DFT results

Calculations on the antipolar Pbca phase of ZrO2 with 6.25% cation-site Sc and 3.12% anion-site H substitution (stress-free, one quasi-random Zr30Sc2O62H2 cell) with r2SCAN+rVV10 yield a volume per cation site of 33.56 Å³.
Calculations on polar orthorhombic (Pca21) ZrO2 with Nd on 6.25% of the cation sites and compensating vacancies on 1.56% of the O sites ((111) film at 0% biaxial strain, one quasi-random Zr30Nd2O63 cell, uniform polarization reversal through the tetragonal structure) with r2SCAN+rVV10 (remark: 4f levels left out) yield a volume per cation site (at the transition state) of 34.53 Å³ and a calculated band gap (at the transition state) of 3.87 eV.
With r2SCAN+rVV10, we obtain for cubic zinc-blende GaN with 25% of the cations substituted by Zn and 25% by Ge (stress-free, one quasi-random Ga24Zn12Ge12N48 cell) a volume per cation site of 22.72 Å³.
Calculations on w-Zn0.67Mg0.33O with 12.5% In and 6.25% compensating vacancies on the cation sublattice (stress-free, one quasi-random Zn23Mg16In6O48 cell) with r2SCAN+rVV10 yield a volume per cation site of 23.82 Å³, a c/a ratio of 1.477 and a mean internal parameter u of 0.4285.
With r2SCAN+rVV10, we obtain for O-doped wurtzite Al0.75Sc0.25N with O on 6.25% of anion sites and charge-compensating vacancies on 2.08% of cation sites ((0001) film at -3% biaxial strain, one quasi-random Al35Sc12N45O3 cell, lowest unconstrained path found for polarization reversal in 48 formula units) a volume per cation site (at the transition state) of 22.07 Å³, a c/a ratio (at the transition state) of 1.670 and a calculated band gap (at the transition state) of 3.61 eV.
With r2SCAN+rVV10, we obtain for the polar Pca2₁ phase of HfO2 with 12.5 cat.% Ce ((001) film at -2% biaxial strain, one quasi-random Hf28Ce4O64 cell) a volume per cation site of 33.25 Å³, a mean polar displacement of the anions from their fluorite sites of 0.277 Å and a mean in-plane stress (positive if tensile) of -9.6 GPa.
With r2SCAN+rVV10, we obtain for non-polar orthorhombic (Pbcn) HfO2 with N on 1.56% of the anion sites and H on 1.56% of the anion sites (stress-free, Hf32O62NH cell) a volume per cation site of 36.44 Å³.
With r2SCAN+rVV10, we obtain for strontium-doped Hf0.5Zr0.5O2 in the polar Pca2_1 phase, Sr on 3.12% of cation sites with compensating V_O on 1.56% of O sites (clamped to the polar phase's (001) plane at -3% biaxial strain, in its own lowest orientation, one quasi-random Zr16Hf15SrO63 cell) a volume per cation site of 33.22 Å³ and a mean in-plane stress (positive if tensile) of -4.9 GPa.
With r2SCAN+rVV10, we obtain for polar orthorhombic (Pca21) Hf0.5Zr0.5O2 ((011) film at -3% biaxial strain, one quasi-random Hf16Zr16O64 cell, uniform polarization reversal with oxygen crossing the cation planes, through Pbcm) a volume per cation site (at the transition state) of 31.93 Å³ and a calculated band gap (at the transition state) of 4.44 eV.
With r2SCAN+rVV10, we obtain for lanthanum-doped Hf0.25Zr0.75O2 in the polar Pca2_1 phase, La on 6.25% of cation sites with compensating V_O on 1.56% of O sites (stress-free, one quasi-random Zr23Hf7La2O63 cell) a volume per cation site of 34.37 Å³ and a mean polar displacement of the anions from their fluorite sites of 0.279 Å.
Calculations on beryllium-doped ZrO2 in the polar Pca2_1 phase, Be on 3.12% of cation sites with compensating V_O on 1.56% of O sites ((111) film at -2% biaxial strain, one quasi-random Zr31BeO63 cell, uniform polarization reversal through the tetragonal structure) with r2SCAN+rVV10 yield a volume per cation site (at the transition state) of 33.35 Å³ and a calculated band gap (at the transition state) of 4.34 eV.
Calculations on Sr+Ta co-substituted ZrO2 with the tetragonal P42/nmc structure (cation-site fractions: 6.25% Sr, 12.5% Ta) (stress-free, one quasi-random Zr26Ta4Sr2O64 cell) with r2SCAN+rVV10 (remark: the tetragonal cell is distorted, and is tetragonal only on average) yield a volume per cation site of 34.67 Å³.
With r2SCAN+rVV10, we obtain for lanthanum-doped HfO2 in the polar Pca2_1 phase, La on 6.25% of cation sites with compensating V_O on 1.56% of O sites (clamped to the polar phase's (111) plane at -2% biaxial strain, in its own lowest orientation, one quasi-random Hf30La2O63 cell) a volume per cation site of 33.17 Å³ and a mean in-plane stress (positive if tensile) of -7.5 GPa.
Calculations on rock salt Al0.67Sc0.33N with Zn on 8.33% of the cation sites and O on 8.33% of the anion sites (stress-free, one quasi-random Al28Sc16Zn4N44O4 cell) with r2SCAN+rVV10 yield a volume per cation site of 18.99 Å³.
With r2SCAN+rVV10, we obtain for wurtzite Al0.67Sc0.33N alloyed with Mg and Ti at 4.17% and 4.17% of the cation sites, respectively (stress-free, one quasi-random Al28Sc16Ti2Mg2N48 cell, lowest unconstrained path found for polarization reversal in 48 formula units) a volume per cation site (at the transition state) of 22.34 Å³, a c/a ratio (at the transition state) of 1.296 and a calculated band gap (at the transition state) of 1.52 eV.
With r2SCAN+rVV10, we obtain for Sc- and F-doped o-Hf0.5Zr0.5O2 (Pca2₁), Sc on 3.12% of cation sites and F on 1.56% of anion sites (stress-free, one quasi-random Zr16Hf15ScO63F cell, uniform polarization reversal through the tetragonal structure) a volume per cation site (at the transition state) of 33.55 Å³ and a calculated band gap (at the transition state) of 4.82 eV.